DFT results

Pt5Cu3 (R-3m) by r2SCAN+SOC → density of states N(E) averaged over approximately E_F ± 0.4 eV 0.694 states/eV per atom
ScTi2Zn6 (P6/mmm), (10-10) slab, 6.4 Å thin film by PBEsol+DMFT → largest persistent d-electron local moment in the paramagnet 0.779 μB, maximum instantaneous local moment of a d shell 1.918 μB, mass enhancement factor 1.363
RuNiCuAl3 (P3m1) by r²SCAN → cell length a 4.135 Å, length of lattice vector c 5.130 Å
ordered ZnS0.5Te0.5 (R3m), antimony atom occupying a sulfur lattice site (site 1 of 2), sublattice concentration 1/8 by DD-r2SCANH (remark: doubtful) → total magnetization of the cell 0.000 μB, maximum spin magnetic moment on a single atom 0.000 μB
Sn3Si4C3 (P1), neutral oxygen interstitial, 30-atom supercell by r2SCAN+D3(BJ)-ATM → density of states N(E) averaged over approximately E_F ± 0.4 eV 0.146 states/eV per atom
KTcCl3 (Cc), selenium atom occupying a chlorine lattice site (site 1 of 6), sublattice concentration 1/24 by GGA-PBEsol → total magnetization of the cell 1 μB, maximum spin magnetic moment on a single atom 0.361 μB
Nb2WCrC2 (P4mm), (110) slab, 6.7 Å thin film by BLYP → theoretical bandgap energy 0.00 eV
BaLa5Sb6 (C2/m), (010) slab, 6.9 Å thin film by BLYP → electron work function 3.13 eV
CsLiTlBi (R3m), (11-20) surface, 9.8 Å film by HSE06 → CBM depth below vacuum 2.42 eV
Pb2CdSnTe4 (P4mm), neutral Cd vacancy, 32-atom cell by HSE06 → density of states N(E) averaged over approximately E_F ± 0.4 eV 0.345 states/eV per atom
Fe3RhCo2 (P4/mmm), (110) slab, 8.1 Å thin film by HSE06 → electron work function 4.68 eV
La3SO3 (R-3), neutral S vacancy, 28-atom cell by r²SCAN → average displacement of first-nearest-neighbor atoms away from the defect site -0.012 Å, largest displacement of a host atom 0.025 Å
NbWMo, (110) film, about 8 Å thick ({10-10} on the underlying hexagonal axes), with Ta for the outermost W by LDA → density of states N(E) averaged over approximately E_F ± 0.2 eV 0.978 states/eV per atom
Hf2Te, thin (100)-oriented layer, approx. thickness 8 Å, Ti instead of the outermost Hf by HSE06 → theoretical bandgap energy 0.00 eV
Ti12Al6CN5 (P-31m) by rMS-RPBEl → density of states N(E) averaged over approximately E_F ± 0.4 eV 0.428 states/eV per atom, ΔE_mix vs. P63/mmc Ti2AlN and P63/mmc Ti2AlC -4.999 meV atom⁻¹
Ba2Bi (I4/mmm), neutral barium vacancy (8-fold site), supercell of 30 atoms, under bismuth-rich conditions by PET-OMat-S (machine-learned potential) → energy of formation -0.99 eV
MgCuP (F-43m), (110) slab, 6.1 Å thin film by r²SCAN → theoretical bandgap energy 0.33 eV
Ba4Mg4PbGe3 (I4mm) by GGA-PBEsol → density of states N(E) averaged over approximately E_F ± 0.4 eV 0.214 states/eV per atom, VRH shear modulus G 22.87 GPa, modulus of elasticity (Hill average) 56.07 GPa, maximum phonon frequency at Γ (simulation cell) 257.4 1/cm, ΔE_mix vs. P4/nmm BaMgPb and P4/nmm BaMgGe 13.91 meV atom⁻¹, Voigt-Reuss-Hill Poisson ratio ν_VRH 0.226
Ba2PtAl (R3m) by PET-MAD-S 1.6 (machine-learned potential) (remark: without LO-TO splitting) → highest Γ-point phonon frequency 262 1/cm
Rb2Bi2O5 (P1) by GGA-PBEsol (remark: doubtful: the cells may differ in a second way, such as a distortion that only some of them made, so their differences needn't come from the stated change) → mass density 5.947 g/cm3, average distance from each atom to its closest neighbor 2.223 Å, cell length a 5.899 Å, b 6.197 Å, length of lattice vector c 6.473 Å, average distance between Rb and its 4 nearest neighbours 2.847 Å
Ca2Mg3Ir (P6_3/mmc) by r2SCAN+D3(BJ) → average volume per atom 22.7 Å³/atom
Au2CuIn2Sn (R3m), neutral oxygen interstitial, 24-atom cell, chemical potentials of the pure elements by GGA-PBEsol → energy of formation -0.99 eV
chromium disilicide (Fddd), (001) slab, 10.5 Å thin film by HSE06 (remark: doubtful) → maximum spin magnetic moment on a single atom 2.318 μB
Sc4HfPd5 (P4/mmm), (101) slab, 12.8 Å thin film by HSEsol → theoretical bandgap energy 0.00 eV
SrCuMnSe3 (P2_1/m) by BEEF-vdW (remark: doubtful: it includes the strain energy of another functional's geometry) → E_f -0.86 eV/atom
BaPt4Si4 (I4/m), (001) slab, 4.6 Å thin film by HSE06 → electron work function 4.89 eV
Ti3IrPdIn3 (P-6), molybdenum atom occupying a titanium lattice site, sublattice concentration 1/9 by HSE12 → density of states N(E) averaged over approximately E_F ± 0.4 eV 0.398 states/eV per atom
AgHg2AlTe4 (I-42m), indium atom occupying a mercury lattice site, doped with 25% indium by HSE06 → theoretical largest spacing between adjacent energy levels near the Fermi level 0.656 eV, theoretical highest occupied to lowest unoccupied eigenvalue gap 0.000 eV
Sr4Pt4InGaSn6 (P1) by PET-MAD-S 1.6 (machine-learned potential) → E_f -0.80 eV/atom
GaAl2BP4 (Amm2) by GGA-PBEsol → theoretical largest spacing between adjacent energy levels near the Fermi level 0.781 eV, theoretical highest occupied to lowest unoccupied eigenvalue gap 0.781 eV
ordered Ge0.75Si0.25 (Cmcm) by r²SCAN → cell length a 7.945 Å, b 11.21 Å, length of lattice vector c 3.966 Å
Ni2Nb4S8Te3Se (P1) by r²SCAN (remark: doubtful: it includes the strain energy of another functional's geometry) → E_f -0.83 eV/atom